First-principles data

At the r2SCAN level, a Ga atom (bonded to 4 O; 2.94 Å from the defect) at interstitial H (charge -1; as H on metal; nearest metals Zn at 1.6 Å, In at 2.0 Å, Ga at 2.9 Å, Ga at 3.1 Å and In at 3.3 Å) in amorphous InGaZnO4 of low density (5.24 g/cm³) (remark: such values missed their lab check; a learned potential made the glass; usually not the lowest form at this charge) shows a quadrupole coupling C_Q of ⁷¹Ga of -25.1 MHz and a field-gradient asymmetry η of 0.81.